Calculated properties

DD-RSH-CAM run on Pb2ZrTiO6 (space group R3m), Rh on Pb's site, on the 3a site with 9 O neighbours at a mean 2.77 Å (remark: a further charge may be stable) finished: highest thermodynamically stable charge state = 4 e, lowest stable net charge = -1 e
r2SCAN+rVV10 with HSE06 band edges run on rhombohedral Bi2Te3 (space group R-3m), interstitial Mn (remark: a lower state may be missing; a further charge may be stable; this method missed its lab check) finished: highest thermodynamically stable charge state = 2 e, lowest stable net charge = 1 e
HSE06 run on Ge4SeS3 (space group P-1), N_S, ordered compound, not a random alloy, Wyckoff site 2i, 3 × Ge at d_avg = 2.44 Å (remark: a lower state may be missing; a further charge may be stable; not checked against measurements) finished: highest thermodynamically stable charge state = 0.00 e, lowest stable net charge = -1 e
HSE06 run on AlInP2 (space group P-4m2), Ir_In (remark: a charge may not be stable) finished: highest thermodynamically stable charge state = 2 e, lowest stable net charge = -2 e
HSE06 run on rhombohedral Bi2Se3 (space group R-3m), P_i (remark: a lower state may be missing; a charge may not be stable; a further charge may be stable; this method missed its lab check) finished: highest thermodynamically stable charge state = 5 e, lowest stable net charge = -1 e
HSE06 run on BiSbTe3 (space group P2/m), Pb on Sb's site, an ordered alloy (remark: this method missed its lab check) finished: highest thermodynamically stable charge state = 0.00 e, lowest stable net charge = -1 e
DD-RSH-CAM run on Al7ScN8 (space group Cm), C_N, ordered alloy, site 4b, coordination 3 Al + 1 Sc, mean host bond length 1.91 Å (remark: a further charge may be stable; the carriers may be the host's own; a charge may not be stable; this method missed its lab check) finished: highest thermodynamically stable charge state = 5 e
r2SCAN with HSE06 band edges run on inverse spinel SnZn2O4 (space group P4_122), Ba_Sn (remark: the carriers may be the host's own; a charge may not be stable; a further charge may be stable) finished: highest thermodynamically stable charge state = 3 e